## monoclinic CH3NH3AsO2·H2O (space group P21)
r²SCAN+rVV10 and r²SCAN results
remark: signs depend on the cell's orientation
piezoelectric stress constant (e14): 0.03 C/m²
piezoelectric stress constant (e16): 0.00 C/m²
piezoelectric stress constant (e21): 0.07 C/m²
piezoelectric stress constant (e22): -0.10 C/m²
piezoelectric stress constant (e23): 0.03 C/m²
piezoelectric stress constant (e25): -0.03 C/m²

## monoclinic Cu2CdSiTe2S2 (space group C2)
DFT (r2SCAN) results
remark: signs depend on the cell's orientation
piezoelectric stress constant (e14): 0.04 C/m²
piezoelectric stress constant (e16): 0.12 C/m²
piezoelectric stress constant (e21): 0.19 C/m²
piezoelectric stress constant (e22): 0.12 C/m²
piezoelectric stress constant (e23): -0.05 C/m²
piezoelectric stress constant (e25): -0.04 C/m²

## rhombohedral HfNb(PO4)3 (space group R3c)
DFT (r2SCAN) results
remark: signs depend on the cell's orientation
piezoelectric stress constant (e15): 0.01 C/m²
piezoelectric stress constant (e22): 0.06 C/m²
piezoelectric stress constant (e31): 0.06 C/m²
piezoelectric stress constant (e33): -0.04 C/m²

## triclinic MnIn2GaO6 (space group P1)
r²SCAN+U and HSE06 results
remark: signs depend on the cell's orientation
piezoelectric stress constant (e31): -0.70 C/m²
piezoelectric stress constant (e32): -0.44 C/m²
piezoelectric stress constant (e33): -1.75 C/m²
piezoelectric stress constant (e34): -0.55 C/m²
piezoelectric stress constant (e35): -0.07 C/m²
piezoelectric stress constant (e36): -0.06 C/m²

## TlBiP2S6 (space group P21)
DFT (r2SCAN) results
remark: signs depend on the cell's orientation
piezoelectric stress constant (e14): -0.09 C/m²
piezoelectric stress constant (e16): 0.45 C/m²
piezoelectric stress constant (e21): 0.65 C/m²
piezoelectric stress constant (e22): 1.13 C/m²
piezoelectric stress constant (e23): 0.21 C/m²
piezoelectric stress constant (e25): -0.03 C/m²

## triclinic Bi2MgTiO6 (bismuth magnesium titanate) (space group P1)
DFT (r2SCAN) results
remark: signs depend on the cell's orientation
piezoelectric stress constant (e11): -3.12 C/m²
piezoelectric stress constant (e12): -1.02 C/m²
piezoelectric stress constant (e13): -0.17 C/m²
piezoelectric stress constant (e14): -0.47 C/m²
piezoelectric stress constant (e15): 1.72 C/m²
piezoelectric stress constant (e16): -0.48 C/m²

## tetragonal PbZr3O8 (space group I-42m)
DFT (r2SCAN) results
remark: signs depend on the cell's orientation
piezoelectric stress constant (e14): 2.46 C/m²
piezoelectric stress constant (e36): 2.33 C/m²

## Zr3O3N2 (space group Cmc21)
DFT (r2SCAN) results
remark: signs depend on the cell's orientation
piezoelectric stress constant (e15): 0.28 C/m²
piezoelectric stress constant (e24): 0.08 C/m²
piezoelectric stress constant (e31): 0.49 C/m²
piezoelectric stress constant (e32): 0.21 C/m²
piezoelectric stress constant (e33): 0.64 C/m²

## monoclinic ZnMo2O7 (space group P21)
DFT (r2SCAN) results
remark: signs depend on the cell's orientation
piezoelectric stress constant (e34): -0.35 C/m²
piezoelectric stress constant (e36): -0.04 C/m²

## orthorhombic Ba5HfN4F2 (space group Amm2)
DFT (r2SCAN) results
remark: signs depend on the cell's orientation
piezoelectric stress constant (e15): 0.27 C/m²
piezoelectric stress constant (e24): -0.60 C/m²
piezoelectric stress constant (e31): 0.30 C/m²
piezoelectric stress constant (e32): -0.49 C/m²
piezoelectric stress constant (e33): -0.49 C/m²

## triclinic IrSi3As2 (space group P1)
DFT (r2SCAN) results
remark: signs depend on the cell's orientation
piezoelectric stress constant (e31): -0.11 C/m²
piezoelectric stress constant (e32): 0.02 C/m²
piezoelectric stress constant (e33): 0.00 C/m²
piezoelectric stress constant (e34): -0.04 C/m²
piezoelectric stress constant (e35): 0.02 C/m²
piezoelectric stress constant (e36): 0.04 C/m²

## tetragonal BeSO4 (beryllium sulfate) (space group I-4)
DFT (r2SCAN) results
remark: signs depend on the cell's orientation
piezoelectric stress constant (e14): 0.03 C/m²
piezoelectric stress constant (e15): 0.00 C/m²
piezoelectric stress constant (e31): -0.09 C/m²
piezoelectric stress constant (e36): 0.21 C/m²

## hexagonal ordered W0.5Mo0.5Se2 (space group P-6m2)
r²SCAN+rVV10 and r²SCAN results
remark: signs depend on the cell's orientation
piezoelectric stress constant (e22): 0.09 C/m²

## monoclinic AgCuGa2Te2Se2 (space group C2)
r²SCAN+rVV10 and r²SCAN results
remark: signs depend on the cell's orientation
piezoelectric stress constant (e34): -0.03 C/m²
piezoelectric stress constant (e36): 0.00 C/m²

## monoclinic Ba2SiSe5 (space group Cm)
r²SCAN+rVV10 and r²SCAN results
remark: signs depend on the cell's orientation
piezoelectric stress constant (e31): 0.15 C/m²
piezoelectric stress constant (e32): 0.09 C/m²
piezoelectric stress constant (e33): -0.79 C/m²
piezoelectric stress constant (e35): 0.31 C/m²

## triclinic Li3Nb4O12 (space group P1)
r²SCAN and HSE06 results
remark: signs depend on the cell's orientation
piezoelectric stress constant (e21): -2.17 C/m²
piezoelectric stress constant (e22): 2.84 C/m²
piezoelectric stress constant (e23): 0.15 C/m²
piezoelectric stress constant (e24): -3.34 C/m²
piezoelectric stress constant (e25): -0.37 C/m²
piezoelectric stress constant (e26): -0.74 C/m²